{"formula": "(0 0 1) orthorhombic Pd3Ti2 surface", "sg": "Cmcm, #63", "case": "9.3 Å film", "xc": "PBEsol", "remark": "doubtful: it includes the strain energy of another functional's geometry", "surface energy per unit area [J/m2]": 1.76}
{"formula": "(1 1 0) AlAs surface", "case": "4.1 Å film", "xc": "PBEsol", "remark": "doubtful: it includes the strain energy of another functional's geometry", "surface energy per unit area [J/m2]": 0.67}
{"formula": "VO2", "case": "(100) surface slab, about 9 Å thick", "xc": "PBEsol", "work function [eV]": 5.79}
{"formula": "orthorhombic Ba2OI2", "sg": "Ibam, #72", "case": "tellurium incorporated on the iodine sublattice (Te_{I}), 25% Te", "xc": "PBE", "remark": "doubtful", "largest single-site spin moment (m_max) [Bohr magnetons]": 0.365}
{"formula": "W3Se4S2", "case": "isolated sheet", "xc": "SCAN", "electron affinity χ [eV]": 3.70}
{"formula": "trigonal GeSSe", "sg": "P3m1, #156", "case": "isolated sheet, 1 layer", "xc": "PBE+D3", "remark": "doubtful", "ionization potential [eV]": 5.92}
{"formula": "(0 0 1) rocksalt MgSe surface", "case": "13.6 Å film", "xc": "HSE06@PBE", "electron affinity χ [eV]": 3.14}
{"formula": "(0 1 0) orthorhombic GaIn2P3 surface", "sg": "Imm2, #44", "case": "18.2 Å film", "xc": "WC", "electron affinity χ [eV]": 4.04}